First-principles data

DFT-r2SCAN predicts that an O atom (bonded to 2 In and 2 Zn; 3.04 Å from the defect) at interstitial H (charge -1; as H on metal; nearest metals Ga at 1.6 Å, In at 2.7 Å, Ga at 2.7 Å, Ga at 2.9 Å and Zn at 2.9 Å) in low-density amorphous structure of InGaZnO<sub>4</sub> at 5.24 grams per cubic centimetre (remark: not checked against measurements; a learned potential made the glass; usually not the lowest form at this charge; without the cell's charged background, about 0.2 eV higher per unit of positive charge; with the core hole its sign may differ) has an O 1s binding energy shift in the initial-state approximation, relative to the O mean in the pristine film of 0.33 eV and a defect-induced initial-state shift in the O 1s binding energy of the same atom of -0.13 eV.